Calculated properties

[r2SCAN+rVV10] tetragonal RbAl7O2N6 [I-4m2]: net magnetization = 0.00 Bohr magnetons per atom
[r2SCAN] Ta2WSi [P42/nbc]: E_form = -0.38 eV atom⁻¹
[r2SCAN] Ac2AsSe [R-3m]: E_form = -2.03 eV atom⁻¹
[r2SCAN] ScRh3Ga2 [P-3m1]: density ρ = 9.50 g/cm³, energy above the convex hull of competing phases = 3 meV per atom, cohesive energy per atom = 5.28 eV atom⁻¹, Fermi-level density of states = 0.24 per eV per atom
[r2SCAN] Rh2Sb [Fm-3m]: E_form = -0.36 eV atom⁻¹
[r2SCAN] orthorhombic VFe3B4 [Pmm2]: volume per atom = 8.3 Å³/atom
[r2SCAN] hexagonal Laves phase HfAl2(11-20) slab: electron work function = 4.31 eV
[HSE06] MgMo3Te4 [P-1]: theoretical bandgap = 1.34 eV